HInO$_2$ [P2$_1$3, #198], Pb-on-In substitution, 1 in 8 by LDA (remark: doubtful: it includes the strain energy of another functional's geometry) => substitution energy 2.26 eV
BeTlCl3 [C2/m], (110) surface, 20.4 Å film by PBEsol => electron affinity 2.80 eV
Pb$_3$Bi$_2$S$_6$ [P-1, #2], neutral S-site vacancy (site 1 of 7), 44-atom cell, from the pure elements by r2SCAN => defect formation energy 2.36 eV
WIr$_3$Co$_2$, (110)-oriented film, about 8 Å thick (on the ordered crystal's own axes), with Ru for the outermost Co by BEEF-vdW => net moment 0.25 μB/atom
Y$_3$Pd$_{12}$Bi [P4/mmm, #123], neutral Pd-site vacancy (site 5 of 5), 32-atom cell, from the pure elements by AM05 (remark: doubtful: it includes the strain energy of another functional's geometry) => defect formation energy 1.52 eV
NbVNi [Amm2, #38] by HSE03 => density of states within about 0.4 eV of the Fermi level 0.833 states/eV per atom
MoNiB$_2$ [P2$_1$/m, #11] by r2SCAN => density of states within about 0.4 eV of the Fermi level 0.289 states/eV per atom
In$_3$NP$_2$ [Imm2, #44] by HSE06 => computed smallest direct gap 0.241 eV
Hf$_4$Bi$_7$Sb [I-42m, #121] by PBEsol => volume 25.9 Å³/atom
Ru$_5$PdGa$_6$ [Immm, #71] by PET-OMat-S (machine-learned potential) => volume 14.0 Å³/atom
Ni$_2$AgAl$_3$ [P3m1, #156], (11-20) surface plane, 4.2 Å film by GAM (remark: doubtful) => density of states within about 0.2 eV of the Fermi level 0.836 states/eV per atom
Ni$_3$Cu$_7$ [C2/m, #12] by r2SCAN+rVV10 => density of states within about 0.2 eV of the Fermi level 0.587 states/eV per atom
Ba$_2$GaSnAs [P-1, #2] by r2SCAN => lattice constant a 4.637 Å, lattice constant b 7.997 Å, lattice constant c 10.22 Å
Rh$_2$Co$_3$ [R-3m, #166], (11-20) surface plane, 10.3 Å film by SevenNet-l3i5 (machine-learned potential) => surface energy 2.02 J/m2
YbCu$_2$Si$_2$, (100)-oriented film, about 8 Å thick, with Au for the outermost Cu by HSE06 => density of states within about 0.2 eV of the Fermi level 0.353 states/eV per atom
RhIn$_2$ [I4/mcm, #140], neutral In antisite on the Rh site, 24-atom cell by r2SCAN+SOC => density of states within about 0.4 eV of the Fermi level 0.463 states/eV per atom